Computed values

triclinic C₄H₈N₃O₄As (P1, No. 1), pressurized to 0.5 GPa by r²SCAN+D3(BJ) (remark: doubtful) → electron effective mass 4.56 m0
Pb3SnS2Se2 (Pmm2) by mBJ (remark: doubtful) → hole effective mass mh* harmonically averaged over directions 0.137 m0
tetragonal Ti₂CaSrO₆ (I4̄2m, No. 121), cell parameters taken from SrCaHf₂O₆ by DFT-PBEsol → electron effective mass 0.80 m0
CaTlInPbCl6 (R3) by PET-OMat-S (machine-learned potential) → lowest zone-centre optic mode frequency (negative when imaginary) 34.91 cm-1
monoclinic Hg₃CuMg₂O₆ (C2/m, No. 12) by MACE-MPA-0 (machine-learned potential) → bulk modulus 91 GPa
orthorhombic Al₃TaTi₂ (Cmmm, No. 65), under uniaxial strain of -2.4% in the [100] direction by PET-MAD-S 1.6 (machine-learned potential) → total energy per atom referenced to zero strain 2.125 meV/atom, axial stress under uniaxial loading (tensile positive) -1.718 GPa
orthorhombic Cu₂BeGeS₄ (Aem2, No. 39) by DFT-PBEsol (remark: doubtful: it relaxed to a cell whose proportions differ from the given one's by over 8%) → formation energy -0.54 eV/atom
tetragonal PdPt₄MgSb (P4/mmm, No. 123) by DFT-PBEsol → formation energy -0.46 eV/atom